{"formula": "SrPbHf2O6", "sg": "Amm2", "case": "N substituting for O (site 4 of 4), 1 in 18", "xc": "DFT (PBEsol)", "net spin moment of the cell [μB]": 1, "largest spin moment on one atom [μB]": 0.575}
{"formula": "Cs2KIrO6", "sg": "Fm-3m, no. 225", "case": "Cl_O center, 1 of 24 replaced", "xc": "r2SCAN meta-GGA", "net spin moment of the cell [μB]": 1, "largest spin moment on one atom [μB]": 0.355}
{"formula": "HgMnO3", "sg": "R-3, no. 148", "case": "neutral Mn_Hg center, 30-atom supercell", "xc": "LDA+U", "net spin moment of the cell [μB]": 5, "largest spin moment on one atom [μB]": 4.634}
{"formula": "Sr2ZnO2I2", "sg": "C2/m", "case": "Sb substituting for Zn, 1 in 6", "xc": "EV93", "net spin moment of the cell [μB]": 1.009, "largest spin moment on one atom [μB]": 0.283}
{"formula": "lead tetroxide", "sg": "Pbam, no. 55", "case": "Br_Pb center (site 2 of 2), 1 of 12 replaced", "xc": "r2SCAN meta-GGA", "net spin moment of the cell [μB]": 1, "largest spin moment on one atom [μB]": 0.178}
{"formula": "CsK4CuO2Se", "sg": "P4/mmm, no. 123", "case": "N_O center, 1 of 8 replaced", "xc": "DFT (PBEsol)", "net spin moment of the cell [μB]": 1, "largest spin moment on one atom [μB]": 0.382}
{"formula": "Be2CuGaTe4", "sg": "I-42m", "case": "Pd substituting for Cu, 1 in 4", "xc": "HSE06 hybrid DFT", "remark": "doubtful", "net spin moment of the cell [μB]": 0.999, "largest spin moment on one atom [μB]": 0.356}
{"formula": "Hf4S2Se5Te", "sg": "Pm", "case": "neutral Te vacancy, 48-atom cell", "xc": "rMS-RPBEl", "remark": "doubtful", "net spin moment of the cell [μB]": 0.359, "largest spin moment on one atom [μB]": 0.061}
{"formula": "Mg2RuCoSb2", "sg": "C2/c", "case": "neutral Co vacancy, 24-atom cell", "xc": "HSE06 hybrid DFT", "remark": "doubtful: the cells may be in different spin or electronic states, so their differences needn't come from the stated change", "net spin moment of the cell [μB]": 3.642, "largest spin moment on one atom [μB]": 1.666}
{"formula": "Ag2Ga2SeTe3", "sg": "C2, no. 5", "case": "Sb_Te center (site 2 of 2), 1 of 12 replaced", "xc": "r2SCAN meta-GGA", "net spin moment of the cell [μB]": 0.980, "largest spin moment on one atom [μB]": 0.230}
{"formula": "Sc3VO6", "sg": "R-3, no. 148", "case": "Zr_Sc center, 16.7% Zr substitution", "xc": "r2SCAN meta-GGA", "net spin moment of the cell [μB]": 5, "largest spin moment on one atom [μB]": 2.127}
{"formula": "Mg3Cd3Se4Te2", "sg": "P3m1, no. 156", "case": "Sb_Te center (next to 4 Cd), 1 of 8 replaced", "xc": "optB86b-vdW", "remark": "doubtful: the moment doesn't fit the electron count, so bands are partly filled on this k-mesh", "net spin moment of the cell [μB]": 0.556, "largest spin moment on one atom [μB]": 0.118}
{"formula": "Fr2RbScF6", "sg": "Fm-3m, no. 225", "case": "Ti_Sc center, 1 of 4 replaced", "xc": "OFR2", "net spin moment of the cell [μB]": 1, "largest spin moment on one atom [μB]": 0.895}
{"formula": "InGa6P3As4", "sg": "R3m", "case": "Ge substituting for Ga (site 1 of 6), 1 in 18", "xc": "DFT-LDA", "remark": "doubtful", "net spin moment of the cell [μB]": 0.223, "largest spin moment on one atom [μB]": 0.040}
{"formula": "indium monoxide", "sg": "I4/mmm, no. 139", "case": "Pb_In center, 5.56% Pb substitution", "xc": "r2SCAN+rVV10", "remark": "doubtful", "net spin moment of the cell [μB]": 0.259, "largest spin moment on one atom [μB]": 0.028}
{"formula": "MgZn5S5Se", "sg": "Cm", "case": "neutral Zn vacancy (site 1 of 5), 36-atom cell", "xc": "DFT (PBEsol)", "remark": "doubtful", "net spin moment of the cell [μB]": 0.328, "largest spin moment on one atom [μB]": 0.065}